At the PBEsol level, Ga4YSr (F-43m, no. 216) shows a K_0 of 65 GPa. According to PET-OMAD-S (machine-learned potential), W2Y2Se9 (P-1, no. 2) has a K_0 of 38 GPa.